First-principles data

[LAK on r2SCAN geometries] GaAlAs2 (P-4m2) with Zn on 12.5% of the Al sites (1.4×10²¹ cm⁻³), ordered alloy, periodic array of neutral dopants, at the undoped r2SCAN lattice, no spin-orbit coupling (remark: not checked against measurements): dopant scattering potential for holes (rms matrix element times cell volume, between states 0.78 Å⁻¹ apart and 0.23 eV from the band edge) = 85 eV Å³